Simulation summary

Sb₂Ga₂Se₃Te₃ [P2/m, no. 10] was studied in r²SCAN+D3(BJ), where its density equals 6.111 g/cm³, its mean distance to the nearest neighbour equals 2.696 Å, its lattice constant a equals 6.914 Å, its lattice constant b equals 4.043 Å, its lattice constant c equals 9.753 Å and its β of the conventional cell equals 91.68 °.
Within r²SCAN+D3(BJ), C₆Cl₄F₈N₂O₆ [P-1, no. 2] is found to have a volume of 14.6 Å³ per atom.
ZnLi2SiTe4 [I-42m] was studied in DFT-PBEsol, where its volume equals 28.3 Å³ per atom.
IrMn₂ [C2/m, no. 12] was studied in MACE-MPA-0 (machine-learned potential), where its volume equals 12.2 Å³ per atom.
Hf4Co2Cu [R-3m] (+2.4% uniaxial strain along [0001]) was studied in DFT (LDA), where its density of states within about 0.2 eV of the Fermi level equals 1.001 states/eV per atom.
Zn₂AgSr₂Sb₃ [P6₃/mmc, no. 194] (pressure: 0.5 GPa) was studied in DFT-PBEsol, where its volume equals 26.8 Å³ per atom.
C₇H₈Te [P2₁, no. 4] was studied in HSE06+D3(BJ), where its calculated band gap equals 3.59 eV.
Within optB86b-vdW+SOC, MgZrIrCo [F-43m] is found to have a density of states within about 0.4 eV of the Fermi level of 0.499 states/eV per atom.
Within GFN1-xTB (tight binding), Nb8Pb [I4/mmm] is found to have a volume of 19.4 Å³ per atom.
Within DFT (LDA), ZnCdMgSe₃ [P6₃mc, no. 186] (pressure: 6 GPa) is found to have a volume of 23.1 Å³ per atom.
Sn₂InNi₄Sb [Pmm2, no. 25] (keeping the Au₄InSn₂Sb lattice) was studied in DFT-HSE06, where its calculated band gap equals 0.00 eV.
Y₄Ba₃O₉ [R3, no. 146] (under biaxial strain of +2% in the (10-10) plane) was studied in DFT-r2SCAN (remark: doubtful), where its hole mass (harmonic mean over directions) equals 1.562 m_e.
In₄AuAg₂ [C2/m, no. 12] was studied in DFT-HSE06, where its density of states within about 0.2 eV of the Fermi level equals 0.315 states/eV per atom.
Within DFT-HSE06, ScNa₂SbS₄ [P2/m, no. 10] is found to have a calculated band gap of 2.16 eV.
ZnPbSSe [R-3m, no. 166] was studied in PET-MAD-S 1.6 (machine-learned potential), where its shear modulus (Hill average) equals 22.42 GPa, its Young's modulus (Hill average) equals 60.41 GPa, its elastic constant C11 equals 86.26 GPa, its elastic constant C12 equals 55.75 GPa, its elastic constant C13 equals 48.18 GPa and its elastic constant C33 equals 119.3 GPa.
Within mBEEF, PuRbCO₅ [P6₃/mmc, no. 194] (remark: doubtful: it includes the strain energy of another functional's geometry) is found to have an energy of formation of -2.54 eV per atom.
Hf4CoNi3Ge4 [I-42m] was studied in DFT-HSE06, where its density of states within about 0.4 eV of the Fermi level equals 0.324 states/eV per atom.
Within DFT-PBEsol, GaIn₅N₂As₄ [Cm, no. 8] is found to have a volume of 22.5 Å³ per atom.
NiPd₂CoFe₄ [I4/mmm, no. 139] (under biaxial strain of +2.4% in the (001) plane) was studied in DFT-HSE06, where its density of states within about 0.2 eV of the Fermi level equals 0.358 states/eV per atom, its spin polarisation near the Fermi level equals -53.13 % and its largest spin moment on one atom equals 3.320 μB.
Within r²SCAN+D3(BJ), AgTe₂O₅ [C2/c, no. 15] (under biaxial strain of -0.8% in the (001) plane) is found to have a volume of 14.8 Å³ per atom.
L12 Pd₃Fe (-2.4% axial strain in the [110] direction) was studied in DFT (LDA), where its volume equals 13.5 Å³ per atom.
In₃Lu₃Se₂S₄ [P1, no. 1] was studied in DFT-PBEsol, where its density equals 6.510 g/cm³, its mean distance to the nearest neighbour equals 2.761 Å, its lattice constant a equals 6.676 Å, its lattice constant b equals 6.680 Å, its lattice constant c equals 7.937 Å and its mean distance from the Lu site to its 6 nearest neighbours equals 2.702 Å.
SnPd₃ [P6₃/mmc, no. 194] was studied in revTPSS, where its density of states within about 0.2 eV of the Fermi level equals 0.334 states/eV per atom.
ordered Hf₀.₅Zr₀.₅Si [P4/mmm, no. 123] was studied in DFT-PBEsol, where its lowest optical phonon at the zone centre (negative if imaginary) equals 93.46 cm⁻¹.
Within DFT-PBEsol, ordered Cs₁.₅Rb₀.₅Se [Ibam, no. 72] is found to have a volume of 46.2 Å³ per atom.
MgTi₄SiC₂ [P-6m2, no. 187] was studied in DFT-r2SCAN, where its elastic constant C33 equals 247.6 GPa, its elastic constant C44 equals 54.91 GPa, its Poisson's ratio (Hill average) equals 0.242, its longitudinal speed of sound in a polycrystal equals 7.727 km/s, its transverse speed of sound in a polycrystal equals 4.507 km/s and its elastic Debye temperature equals 615.5 K.
Ga₂Ca₂O₅ [Ima2, no. 46] (under biaxial strain of +2% in the (001) plane) was studied in PBEsol+D3(BJ), where its calculated band gap equals 1.89 eV.
WTiK₂N₄ [I-4, no. 82] was studied in MACE-MPA-0 (machine-learned potential) (remark: without LO-TO splitting), where its top optical phonon equals 986 cm⁻¹.
La6GdSe8 [Fm-3m] was studied in PET-OMat-S (machine-learned potential), where its volume equals 29.9 Å³ per atom.
VTiZrN₃ [P-3m1, no. 164] (P-3m1 atomic arrangement with 33% mixed pairs) was studied in SevenNet-0 (machine-learned potential), where its energy of formation equals -1.42 eV per atom.
Within GAM, In2Ga3P4Sb [Cm] (+1.2% uniaxial strain along [010]) is found to have a mean electron mass of 0.09 electron masses.
Sn₄Cu₃Co [P-3m1, no. 164] was studied in DFT-r2SCAN, where its density of states within about 0.2 eV of the Fermi level equals 0.391 states/eV per atom, its shear modulus (Hill average) equals 41.42 GPa, its Young's modulus (Hill average) equals 109.2 GPa, its elastic constant C11 equals 140.6 GPa, its elastic constant C12 equals 90.21 GPa and its elastic constant C13 equals 70.75 GPa.